1. clean Cu(111) surface, In atom (bonded to 3 Cl, and to 3 Cu of the surface) of intact adsorbed InCl3, θ = 1.14 nm⁻²: r2SCAN+rVV10 (remark: at best metastable, as a reacted form is lower) bond length In-Cl 2.50 Å, shortest bond length In-Cu (to the surface) 2.63 Å, longest bond length In-Cu (to the surface) 2.64 Å, height above the adsorbate-free surface's top heavy atom 2.1 Å